4-layer WS₂ with mixed R- and H-type stacking (AbA BcB CbC BcB), stacking written from the bottom layer up, anion sites capitalized by r2SCAN+rVV10 -> spacing between the facing atomic planes of layers 1 and 2 (from the bottom) 3.127 Å, spacing between the facing atomic planes of layers 2 and 3 (from the bottom) 3.127 Å, spacing between the facing atomic planes of layers 3 and 4 (from the bottom) 3.134 Å
Ba3Al2Sn2 [Immm], r2SCAN structure, axes a < b < c by r2SCAN + Boltzmann transport with a constant mean free path (remark: not checked against measurements) -> transverse orbital magnetoresistance Δρ/ρ (averaged over three axes, with field times mean free path at 100 T nm) 0.94 %, transverse orbital magnetoresistance Δρ/ρ (averaged over three axes, with field times mean free path at 1000 T nm) 44 %, longitudinal orbital magnetoresistance Δρ/ρ (averaged over three axes, with field times mean free path at 100 T nm) 0.23 %, longitudinal orbital magnetoresistance Δρ/ρ (averaged over three axes, with field times mean free path at 1000 T nm) 6.5 %
t-phase Hf₀.₅Zr₀.₅O₂ (space group P42/nmc) with 6.25 cation% Si, fully relaxed, single Hf₁₅Zr₁₅Si₂O₆₄ SQS by r2SCAN meta-GGA (remark: the same calculation in r2SCAN+rVV10 missed its lab check; the tetragonal cell is distorted, and is tetragonal only on average) -> energy relative to the polar Pca21 phase -19.6 meV per formula unit
Ir(C₂H₅)F₅* → Ir(C₂H₄)F₅* + H* on Ir(111) by harmonic transition-state theory on RPBE//rev-vdW-DF2 (remark: further bonds break past the saddle) -> log10 of the forward rate constant in s⁻¹ (200 °C) 0.0, log10 of the forward rate constant in s⁻¹ (300 °C) 2.1, log10 of the forward rate constant in s⁻¹ (400 °C) 3.6, log10 of the backward rate constant in s⁻¹ (300 °C, per site at unit coverages) -0.1
amorphous InGaZnO₄ (a-InGaZnO₄), In atom (with a share of the trapped electrons; neighbours O at 2.08, 2.11, 2.12 and 2.63 Å; nearest metal In at 2.68 Å; 3.21 Å from the defect) at interstitial H (charge -1; as a hydroxyl; nearest metals Ga at 2.5 Å, Zn at 2.7 Å, In at 3.0 Å, In at 3.2 Å and Zn at 3.6 Å) by r2SCAN meta-GGA (remark: not checked against measurements; a learned potential made the glass; metals trap two of the electrons, and in HSE06 such forms are almost never as stable as charge +1; includes a lasting rearrangement of the glass; without the cell's charged background, about 0.2 eV higher per unit of positive charge; with the core hole its sign may differ) -> initial-state In 1s binding-energy shift (relative to its element's mean in the defect-free film) -0.01 eV, initial-state In 1s binding-energy shift (relative to the same atom without the defect) 0.45 eV
amorphous multicomponent oxide with In, Ga and Zn cations in a mole ratio of 10:1:1, O atom (bonded to 3 In and 1 Ga; to 3 In without the defect; 3.56 Å from the defect) at interstitial H (charge -1; as a hydroxyl; nearest metals In at 2.4 Å, In at 2.5 Å, In at 2.6 Å, In at 2.7 Å and In at 2.9 Å) by HSE06 on r2SCAN geometries (remark: such values missed their lab check; a learned potential made the glass; the structure isn't a minimum in HSE06; it may ionize in a larger cell; metals trap two of the electrons, and in HSE06 such forms are almost never as stable as charge +1; includes a lasting rearrangement of the glass) -> quadrupole coupling C_Q of ¹⁷O -2.49 MHz
5-layer stack of WSe2 in AbA BcB CbC BcB AbA stacking, stacking written from the bottom layer up, anion sites capitalized by optB86b-vdW (remark: not checked against measurements) -> lattice constant (fixed at the lone layer's) 3.297 Å, interlayer binding energy (per interface) 25.13 meV/Å², electrostatic potential step (vacuum above minus below) 0.0 mV, out-of-plane 2D polarization (positive upward) 0.000 pC/m
Mo(110) with 3.6 Cl per nm² on its terrace, etch step *MoCl + *Cl → MoCl2(g) (the Mo is an adatom, and takes Cl from the terrace), 1.12 nm² cell by RPBE//r2SCAN+rVV10 (remark: not checked against measurements) -> reaction energy (to the adsorbed products, before desorption) 0.00 eV, reaction energy (to the adsorbed product in its lowest form found) -0.31 eV
Mo3Si [Pm-3n], randomly placed Si atoms on Mo sites, 3.1 per 100 lattice sites, or 4% of the Mo sites by DFT (PBEsol) -> root-mean-square displacement of the atoms from their lattice sites 0.04 Å, largest principal strain against the perfect crystal at equal volume (in any cell, uncertain by up to 2 points) 0.3 %
P-doped silica glass (PSG, atomic P/Si = 1/8, Si₃₂P₄O₇₄ supercell), reaction Si-O + H2O → Si-OH + H-O of one molecule with one Si-O bond, one site chosen for a low-lying TS, d(Si–O) = 1.62 Å, ∠Si–O–Si = 132°, 4 O on the attacked Si, 2 Si on the leaving O by PBE0-D3(BJ) on r2SCAN+rVV10 geometries (remark: barely checked against measurements; the glass is a bond-switching model; probably about 0.2 eV too low, to judge by coupled cluster on molecules) -> transition-state energy (relative to the free gas and the empty glass) 0.33 eV, activation barrier (from the molecule's lowest state beside the bond) 0.89 eV
IrBr₃ (iridium(III) bromide) [C2/m] by rev-vdW-DF2 (remark: has imaginary modes) -> shortest Br-Br distance 3.379 Å, shortest Br-Ir distance 2.503 Å
the gas-phase dissociative ionization e⁻ + RuH2Cl2 → RuHCl2 + H⁺ + 2 e⁻ by ωB97M-V//ωB97X-D3(BJ) (remark: not checked against measurements) -> thermochemical threshold energy at 0 K 15.82 eV